Computed values

PBEsol gives Ge3Mg8Si in No. 221 a crystal density of 2.854 g/cm3, a mean distance to the closest neighbouring atom of 2.747 Å, a unit-cell parameter a of 6.352 Å, a Si–neighbour distance averaged over the 8 closest atoms of 2.745 Å and a Ge–neighbour distance averaged over the 8 closest atoms of 2.752 Å.